First-principles data

formula, system, method, remark, shortest Cu-O bond distance [Å], distance from Cu to its farthest bonded O neighbor [Å], distance from surface Cu to the bonded C atom of the adsorbate [Å], distance from surface Cu to the bonded Mo atom of the adsorbate [Å]
clean Cu2O(111) slab, "surface Cu atom (bonded to 2 O, and to C and Mo of the adsorbate; 0.8 Å below the adsorbate-free surface's top heavy atom) beside intact adsorbed Mo(CO)6, coverage 0.81 × 10¹⁴ cm⁻²", r²SCAN+rVV10, "another termination may be more stable; the surface is metastable, as it has a lower form; partly dissociated, with a bond stretched by over 18%; includes a rearrangement of the slab; a bond of the surface opens", 1.91, 2.11, 2.34, 2.91